Computed values

r2SCAN+rVV10 gives AcGe2 [P6/mmm] a mass per unit volume of 7.92 g/cc, a formation energy ΔEcp relative to the most competing phases of 46 meV atom⁻¹, a cohesive energy per atom of 4.68 eV atom⁻¹ and a DOS at EF of 0.58 per eV per atom. r2SCAN meta-GGA predicts that Ti3V3Ni16Si7 [Fmm2] has a mass per unit volume of 7.07 g/cc, a formation energy ΔEcp relative to the most competing phases of -3 meV atom⁻¹, a cohesive energy per atom of 5.26 eV atom⁻¹ and a DOS at EF of 0.66 per eV per atom. r2SCAN meta-GGA predicts that KSr15Ir8Ta8O48 [P1] has a mass per unit volume of 8.41 g/cc, a formation energy ΔEcp relative to the most competing phases of 11 meV atom⁻¹, a cohesive energy per atom of 6.20 eV atom⁻¹ and a DOS at EF of 0.24 per eV per atom. r2SCAN+rVV10 gives KAl3Ge [P4/nmm] a mass per unit volume of 3.02 g/cc, a formation energy ΔEcp relative to the most competing phases of 87 meV atom⁻¹, a cohesive energy per atom of 3.32 eV atom⁻¹ and a DOS at EF of 0.31 per eV per atom. r2SCAN meta-GGA gives half-Heusler HfIrAs [F-43m] a mass per unit volume of 13.10 g/cc, a cohesive energy per atom of 6.48 eV atom⁻¹ and a DOS at EF of 0.004 per eV per atom. r2SCANh predicts that TlReO3 [C2/c] has a mass per unit volume of 9.18 g/cc and a formation energy ΔEcp relative to the most competing phases of 50 meV atom⁻¹. r2SCAN meta-GGA predicts that TiTa4Re4Os [R-3m] has a mass per unit volume of 17.81 g/cc, a cohesive energy per atom of 8.01 eV atom⁻¹ and a DOS at EF of 0.198 per eV per atom. r2SCAN meta-GGA gives rhombohedral Y2Fe17 [R-3m] a mass per unit volume of 7.17 g/cc, a formation energy ΔEcp relative to the most competing phases of 12 meV atom⁻¹, a cohesive energy per atom of 4.60 eV atom⁻¹ and a DOS at EF of 0.49 per eV per atom. Experimentally, Y2Fe17 (Th2Ni17 type, P63/mmc) has a density of 7.267 g/cm³ (X-ray density). r2SCAN+U predicts that NaNi2Al2Ge2SbO12 [R3] has a mass per unit volume of 5.61 g/cc and a formation energy ΔEcp relative to the most competing phases of 115 meV atom⁻¹. r2SCAN meta-GGA predicts that ScHf8TiN12 [C2/m] has a mass per unit volume of 10.46 g/cc, a formation energy ΔEcp relative to the most competing phases of 36 meV atom⁻¹, a cohesive energy per atom of 7.22 eV atom⁻¹ and a DOS at EF of 0.20 per eV per atom. r2SCAN+rVV10 gives Li3YGa2O6 [P-31m] a mass per unit volume of 4.41 g/cc and a cohesive energy per atom of 5.00 eV atom⁻¹. r2SCAN+rVV10 gives Na2Sr3NdCuZn4Si5 [R3m] a mass per unit volume of 4.30 g/cc, a formation energy ΔEcp relative to the most competing phases of 51 meV atom⁻¹ and a DOS at EF of 0.24 per eV per atom. r2SCAN meta-GGA gives Ca16SmCu31O64 [P-1] a mass per unit volume of 5.07 g/cc and a formation energy ΔEcp relative to the most competing phases of 20 meV atom⁻¹. r2SCAN meta-GGA gives LiSn4Se8 [R3m] a mass per unit volume of 5.41 g/cc, a formation energy ΔEcp relative to the most competing phases of 19 meV atom⁻¹, a cohesive energy per atom of 3.21 eV atom⁻¹ and a DOS at EF of 0.14 per eV per atom. r2SCAN meta-GGA gives Co21AuAl17Te2 [I4mm] a mass per unit volume of 7.01 g/cc, a formation energy ΔEcp relative to the most competing phases of 58 meV atom⁻¹, a cohesive energy per atom of 4.50 eV atom⁻¹ and a DOS at EF of 0.31 per eV per atom. r2SCAN+rVV10 predicts that KSc4Zr4Nb2C9F2 [R-3m] has a mass per unit volume of 5.35 g/cc, a formation energy ΔEcp relative to the most competing phases of 63 meV atom⁻¹, a cohesive energy per atom of 6.98 eV atom⁻¹ and a DOS at EF of 0.14 per eV per atom.